Calculated properties

* Hf6NiGe2 (space group P-62m): r2SCAN meta-GGA theoretical band gap with spin-orbit coupling 0.00 eV
* Rb4Y3SbS8 (space group R-3m, #166): HSE06 hybrid DFT theoretical band gap with spin-orbit coupling 2.64 eV
* Ra3AlO5 (space group I4/mcm, #140): r2SCAN meta-GGA theoretical band gap with spin-orbit coupling 0.00 eV
* HgVCl3 (space group P-1): r2SCAN+U+rVV10 theoretical band gap with spin-orbit coupling 0.00 eV
* Pd2AuSb (space group Fm-3m, #225): HSE06 hybrid DFT theoretical band gap with spin-orbit coupling 0.00 eV
* In2Sn5 (space group Immm): r2SCAN meta-GGA theoretical band gap with spin-orbit coupling 0.00 eV
* Sn2AsSe4 (space group Cc, #9): HSE06 hybrid DFT theoretical band gap with spin-orbit coupling 0.00 eV
* Au8Ga2Ge (space group C2/m, #12): r2SCAN meta-GGA theoretical band gap with spin-orbit coupling 0.00 eV